DFT results

r2SCAN+D3(BJ) gives the orthorhombic AlTi2 (0 0 1) surface (Pnma, No. 62) (film 12.6 angstroms in thickness) a DOS near EF (about ±0.2 eV) of 0.839 states/eV per atom.
DFT (PBEsol) gives the tetragonal Ge2Ni2Zr (1 0 0) surface (P4/nmm, No. 129) (film 5.7 angstroms in thickness) a DOS near EF (about ±0.2 eV) of 0.761 states/eV per atom.
hybrid DFT (HSE06) predicts that the orthorhombic CCuHf3 (1 1 0) surface (Cmcm, No. 63) (film 9.5 angstroms in thickness) has a DOS near EF (about ±0.2 eV) of 0.508 states/eV per atom.
BEEF-vdW predicts that the tetragonal AlRh5Ti4 (1 1 0) surface (P4/mmm, No. 123) (film 6.2 angstroms in thickness) has a DOS near EF (about ±0.2 eV) of 0.955 states/eV per atom.
SG4 predicts that the tetragonal Ag4BaPd2 (1 0 0) surface (I4/mmm, No. 139) (film 3.5 angstroms in thickness) has a DOS near EF (about ±0.2 eV) of 0.793 states/eV per atom.
DFT-LDA predicts that CsCl-type RuTi has a DOS near EF (about ±0.2 eV) of 0.269 states/eV per atom and a mean Fermi velocity ⟨vF⟩ of 6.685 10⁵ m/s.
hybrid DFT (HSE06) predicts that the tetragonal Al3Ni2Ru (1 0 1) surface (P4/mmm, No. 123) (film 11.2 angstroms in thickness) has a DOS near EF (about ±0.2 eV) of 0.328 states/eV per atom.
mBEEF gives the tetragonal Mg4Pt5Y (1 0 1) surface (P4/mmm, No. 123) (film 9.8 angstroms in thickness) a DOS near EF (about ±0.2 eV) of 0.345 states/eV per atom.
vdW-DF2 gives the tetragonal La4PdZn (1 0 1) surface (P4/mcc, No. 124) (film 9.3 angstroms in thickness) a DOS near EF (about ±0.2 eV) of 1.393 states/eV per atom.
DFT (r2SCAN) gives a thin film exposing the (10-10) face of AuScSn (≈8-Å-thick layer with the outermost Au substituted by Ag, indices in the ordered crystal's lattice basis) a DOS near EF (about ±0.2 eV) of 0.591 states/eV per atom.
DFT (PBEsol) gives a thin film exposing the (100) face of Ni4Pd (t_film ≈ 7 Å, surface ∥ parent {211}_cubic, outermost Ni → Co) a DOS near EF (about ±0.2 eV) of 1.663 states/eV per atom, a spin polarisation near the Fermi level of -79.33 % and a highest spin magnetic moment among all atomic sites of 1.906 μB.
DFT (PBEsol) predicts that a thin film exposing the (100) face of Sc2SnZn2 (≈10-Å-thick layer with the outermost Sc substituted by Lu, indices in the ordered crystal's lattice basis) has a DOS near EF (about ±0.2 eV) of 0.647 states/eV per atom.